formula  space group  system  method  remark  result
MgCd3Se4  P3m1, no. 156  -  revPBE  -  C33 65.72 GPa; C44 12.37 GPa
Mg2STe  P4/mmm, no. 123  -  DFT-PBE  -  electron effective mass m* 0.26 mₑ
Pb2Sn8Se5Te5  Cm, no. 8  -2.4% biaxial strain in the (001) plane  DFT-PBEsol  -  strain energy 9.072 meV atom⁻¹; average of the two in-plane principal stresses (tension taken as positive) -2.187 GPa
NaYVO4  Pbcm, no. 57  -  PBE+U  -  max. atomic spin moment ms 0.990 μ_B
RbNaH2O2  Pm  -1% uniaxial strain along [001]  DFT-PBEsol  without LO-TO splitting  highest Γ-point phonon frequency 3716 cm⁻¹
Ga2PSb  R3m, no. 160  on the lattice of In2PSb  DFT-PBEsol  without LO-TO splitting  highest Γ-point phonon frequency 265 cm⁻¹
NaLiP2F12  R-3m  on the lattice of NaLiSb2F12  HSE06@PBE  -  theoretical energy gap 8.90 eV
wurtzite SiGe  P63mc  -  DFT-HSE06  -  theoretical lowest direct band-gap energy E_dir 1.020 eV